| Formula | Symmetry | Case | Theory | Remark | Result |
|---|---|---|---|---|---|
| ZnIn2 | Fm-3m | mercury dopant on an indium site (HgIn), 1 in 16 | r2SCAN meta-GGA | - | lattice constant a 6.534 Å; mean distance from the doped site to its 4 nearest neighbours 2.820 Å; change in volume per atom -0.370 % |
| WSnS2Te2 | Cm | - | r2SCAN+rVV10+SOC | - | density of states within about 0.4 eV of the Fermi level 0.372 states/eV per atom |
| Ta10Nb3 | P-1 | neutral Ta vacancy (next to 8 Ta), 26-atom cell, Ta-rich | DFT (PBEsol) | - | defect formation energy 3.13 eV |
| RbLiSnCl6 | P312 | - | HSE12 | doubtful | hole mass (harmonic mean over directions) 6.571 m_e |
| PdNi3N | C2/m | neutral Ni vacancy (site 1 of 3), 30-atom cell | HSE06 hybrid DFT | - | density of states within about 0.4 eV of the Fermi level 0.544 states/eV per atom |
| MoRu5 | Amm2 | tungsten dopant on a molybdenum site (WMo), 1 in 6 | HSE12s | - | density of states within about 0.4 eV of the Fermi level 0.673 states/eV per atom |
| BaAuGe | P63/mmc | Zn substituting for Au, 1 in 8 | optB88-vdW | doubtful: it includes the strain energy of another functional's geometry | substitution energy 0.35 eV |
| Ga2Se2Te | I41md | aluminum dopant on a gallium site (AlGa), 25% Al | MVS | - | calculated widest gap near the Fermi level 2.692 eV; calculated gap between filled and empty levels 2.692 eV |
| CaBiS2Br | C2/m | (110) face, 7.7 Å film | rSCAN | - | electron affinity 3.88 eV |
| ε-FeSi | P213 | - | r2SCAN meta-GGA | - | volume 10.7 Å³/atom |
| KPtF6 | - | (11-20) film, about 7 Å thick, with N for the outermost F | r2SCAN meta-GGA | - | density of states within about 0.2 eV of the Fermi level 0.413 states/eV per atom |
| ordered Sn0.5Ge0.5S0.75Se1.25 | - | aluminum dopant on a germanium site (AlGe) (next to 2 S and 4 Se) in a sheet, 1 in 4 | rev-vdW-DF2 | - | calculated widest gap near the Fermi level 0.487 eV; calculated gap between filled and empty levels 0.000 eV |